We ran vdW-DF-cx on Sr2TeI2 (P-3m1) (+2% biaxial strain in the (0001) plane, other dimensions held) (remark: without LO-TO splitting) and found that its highest optical phonon frequency at Γ is 150 1/cm.